First-principles data

r2SCAN shifted to the HSE06 gap gives Cu2TiSe3 (space group C2/m) a refractive index at 589 nm (at 18° from c) of 3.80, a refractive index at 589 nm (along b) of 3.84 and a refractive index at 589 nm (at 13° from a) of 4.23.